zinc-blende GaAs [F-43m], Ti on Ga's site, charge -1, 2 unpaired electrons by r2SCAN -> Ti self-force constant (same in all directions) 11.0 eV/Å²